PdIrBr6 [#12]; r2SCAN+rVV10; plasma frequency 1.02 eV; rms Fermi velocity 1.36 ×10⁵ m/s; resistivity times mean free path 76.4 ×10⁻¹⁶ Ω m²; lowest plasma frequency 0.37 eV; highest plasma frequency 1.64 eV; resistivity times mean free path along best axis 33.9 ×10⁻¹⁶ Ω m²
cubic Laves phase UIr2; DFT (r2SCAN); plasma frequency 3.47 eV; rms Fermi velocity 2.47 ×10⁵ m/s; resistivity times mean free path 11.0 ×10⁻¹⁶ Ω m²; spin polarisation of current -10 %